Computed values

amorphous 74.8In2O3·12.1Al2O3·13.1ZnO / r2SCAN+rVV10 (remark: a learned potential made the glass) / density 6.50 g/cm³
a-(In2O3)0.95(Ga2O3)0.05 / r2SCAN+rVV10 (remark: a learned potential made the glass) / density 6.73 g/cm³
amorphous 68.6SiO2·14.2Al2O3·13SrO·4.1B2O3 / r2SCAN+rVV10 (remark: a learned potential made the glass) / density 2.615 g/cm³ / elastic modulus 65.438 GPa / cation coordination number (mean) 4.280 / mean bond length 1.827 Å / formation energy per atom (E_form) -3.045 eV/atom
amorphous 57.8HfO2·35.3SiO2·7Al2O3 / r2SCAN+rVV10 (remark: a learned potential made the glass) / density 5.975 g/cm³ / elastic modulus 103.064 GPa / cation coordination number (mean) 5.145 / mean bond length 1.944 Å / formation energy per atom (E_form) -3.362 eV/atom
a-Ge26Sb29Te24Se21 / r2SCAN+rVV10 (remark: a learned potential made the glass) / density 5.48 g/cm³
amorphous Si47Sr41Ta12 oxynitride with 18% N / a learned potential / density 4.151 g/cm³ / number density 66.503 atoms/nm³ / mean coordination number (CN) of cations 5.370
a-Ge38Sb27Se35 / r2SCAN+rVV10 (remark: a learned potential made the glass) / density 5.239 g/cm³ / elastic modulus 33.619 GPa / average CN 3.100 / mean bond length 2.586 Å / formation energy per atom (E_form) -0.029 eV/atom
amorphous 28.6Nb2O5·42.9HfO2·14.3La2O3·14.3TiO2 / r2SCAN+rVV10 (remark: a learned potential made the glass) / density 6.22 g/cm³
a-Ge20As19Te61 / r2SCAN+rVV10 (remark: a learned potential made the glass) / density 5.38 g/cm³
amorphous 39.7Al2O3·52.9HfO2·7.4La2O3 / r2SCAN+rVV10 (remark: a learned potential made the glass) / density 6.176 g/cm³ / elastic modulus 143.733 GPa / cation coordination number (mean) 5.462 / mean bond length 2.025 Å / formation energy per atom (E_form) -3.484 eV/atom
a-As40Te48.6S11.4 / a learned potential / density 5.057 g/cm³ / number density 31.842 atoms/nm³ / mean coordination number (MCN) 2.529
amorphous 66HfO2·23BaO·11ZrO2 / r2SCAN+rVV10 (remark: a learned potential made the glass) / density 7.701 g/cm³ / elastic modulus 97.886 GPa / cation coordination number (mean) 6.440 / mean bond length 2.295 Å / formation energy per atom (E_form) -3.627 eV/atom
amorphous Cu50Mo50 / r2SCAN meta-GGA (remark: a learned potential made the glass; the alloy has partly unmixed; some cells are partly ordered) / density 9.50 g/cm³
amorphous As44Se56 / r2SCAN+rVV10 (remark: a learned potential made the glass) / density 4.422 g/cm³ / elastic modulus 15.493 GPa / average CN 2.440 / mean bond length 2.431 Å / formation energy per atom (E_form) -0.034 eV/atom
amorphous Si78Y22 oxynitride with 73% N / r2SCAN+rVV10 (remark: a learned potential made the glass) / density 3.569 g/cm³ / elastic modulus 180.229 GPa / cation coordination number (mean) 4.592 / mean bond length 1.947 Å / formation energy per atom (E_form) -1.753 eV/atom
amorphous 87.2HfO2·10.3MgO·2.6La2O3 / r2SCAN+rVV10 (remark: a learned potential made the glass) / density 8.96 g/cm³
amorphous Co66B27Fe7 / r2SCAN meta-GGA (remark: a learned potential made the glass) / density 8.103 g/cm³ / average CN 12.005 / mean bond length 2.370 Å / formation energy per atom (E_form) -0.009 eV/atom
Zr67W33 metallic glass / r2SCAN meta-GGA (remark: a learned potential made the glass; some cells are partly ordered) / density 9.71 g/cm³
a-Ge32As32Se36 / r2SCAN+rVV10 (remark: a learned potential made the glass) / density 4.67 g/cm³
amorphous 40.8B2O3·40TiO2·19.2Al2O3 / r2SCAN+rVV10 (remark: a learned potential made the glass) / density 2.735 g/cm³ / elastic modulus 78.881 GPa / cation coordination number (mean) 3.955 / mean bond length 1.668 Å / formation energy per atom (E_form) -2.873 eV/atom
amorphous 48.5HfO2·21.2Ta2O5·30.3SiO2 / r2SCAN+rVV10 (remark: a learned potential made the glass) / density 7.00 g/cm³
amorphous 69.5In2O3·30.5SiO2 / r2SCAN+rVV10 (remark: a learned potential made the glass) / density 6.08 g/cm³
Co59Fe15B26 metallic glass / r2SCAN meta-GGA (remark: a learned potential made the glass) / density 8.01 g/cm³
a-Si0.6Al0.4O1.055N0.497 / r2SCAN+rVV10 (remark: a learned potential made the glass) / density 2.83 g/cm³